Computed values

* HfCr2 [P63/mmc], neutral Hf vacancy, 36-atom cell, Hf-rich: r²SCAN energy of formation 5.69 eV
* Zr₂TaC [P6₃/mmc], neutral Taᵢ, 32-atom cell, chemical potentials of the pure elements: PBEsol energy of formation 1.94 eV
* AlF3 [Pm-3m], neutral F interstitial, 32-atom cell, F-rich: r²SCAN energy of formation 1.64 eV
* PbCdSSe [R3m], neutral V(Se), 28-atom cell, chemical potentials of the pure elements: PET-OMAD-S (machine-learned potential) energy of formation 2.10 eV
* yttrium monoselenide [I4/mmm], neutral Yᵢ, biaxially strained by -2% in the (001) plane, supercell of 32 atoms, yttrium-rich: PET-MAD-S 1.6 (machine-learned potential) energy of formation 6.77 eV
* HfWS₂Se₂ [P3m1], neutral V(Se) (next to 3 Hf), 24-atom cell, chemical potentials of the pure elements: rVV10 energy of formation 1.85 eV
* Ga₂BiSe₄ [P4/nnc], neutral Gaᵢ, 28-atom cell, chemical potentials of the pure elements: optB86b-vdW (remark: doubtful: it includes the strain energy of another functional's geometry) energy of formation 0.69 eV
* ordered Zr₀.₅Ti₀.₅Si₂ [Amm2], neutral V(Ti), 30-atom cell, chemical potentials of the pure elements: optB88-vdW (remark: doubtful: it includes the strain energy of another functional's geometry) energy of formation 2.55 eV
* Cd4ZnSe4Te [Cm], neutral Se vacancy (site 3 of 4), 30-atom cell, from the pure elements: MS2 (remark: doubtful: it includes the strain energy of another functional's geometry) energy of formation 3.09 eV
* delta-hafnium mononitride, neutral V(N), 32-atom host supercell, N-rich regime: PBE (remark: doubtful: it includes the strain energy of another functional's geometry) energy of formation 3.33 eV
* β-silver(I) telluride, neutral V(Ag) (10-fold site), 24-atom host supercell, Te-rich regime: PBEsol energy of formation 0.23 eV
* TiNbSi₄ [Amm2], neutral Nb(Si) (site 4 of 4), 30-atom cell, chemical potentials of the pure elements: AM05 (remark: doubtful: it includes the strain energy of another functional's geometry) energy of formation 1.54 eV
* cadmium(II) chloride, neutral V(Cd) in a sheet, 36-atom host supercell, Cd-rich regime: WC energy of formation 5.84 eV
* ZrSn3S8 [C2/m], neutral S vacancy (site 1 of 4), 24-atom cell, from the pure elements: PBE+D3(BJ) energy of formation 1.78 eV
* RuCuAl₄ [P4/mmm], neutral Bᵢ, 24-atom cell, chemical potentials of the pure elements: PET-MAD-S 1.6 (machine-learned potential) energy of formation -0.07 eV
* Ge₂SiN₄ [Cc], neutral Si(Ge) (site 2 of 2), 28-atom cell, chemical potentials of the pure elements: PBE (remark: doubtful: it includes the strain energy of another functional's geometry) energy of formation -2.45 eV
* HfTaNb₂C₄ [P4mm], neutral Hf(Ta), 32-atom cell, chemical potentials of the pure elements: PBEsol energy of formation -0.75 eV
* ordered In₀.₇₅Ga₀.₂₅Te₀.₅Se₀.₅ [P3m1], neutral Te(Se) (site 2 of 2), 32-atom cell, chemical potentials of the pure elements: PBE+D3(BJ) energy of formation 0.45 eV
* dhcp aluminum, neutral Nᵢ, 48-atom cell, chemical potentials of the pure elements: r2SCAN+D4 (remark: doubtful) energy of formation -0.78 eV
* Cd2SiGeAs4 [I-4], neutral As-on-Cd antisite (site 1 of 2), 32-atom cell, from the pure elements: LDA (remark: doubtful: it includes the strain energy of another functional's geometry) energy of formation 1.68 eV
* hafnia, neutral V(O) in a sheet, 36-atom host supercell, Hf-rich regime: PBE energy of formation 1.80 eV
* MgZn2O3 [P3m1], neutral Zn vacancy (site 2 of 2), under +0.75% of biaxial strain in the (0001) plane ({111} on the underlying cubic axes), 24-atom cell, from the pure elements: PBE energy of formation 5.42 eV
* SnGe₃Si₃ [Imm2], neutral V(Ge) (site 3 of 6), 28-atom cell, chemical potentials of the pure elements: LDA energy of formation 2.96 eV
* ordered W₀.₅Mo₀.₅S₁.₅Te₀.₅ [P3m1], neutral Te(S) (site 1 of 3), 24-atom cell, chemical potentials of the pure elements: LDA (remark: doubtful: it includes the strain energy of another functional's geometry) energy of formation 1.53 eV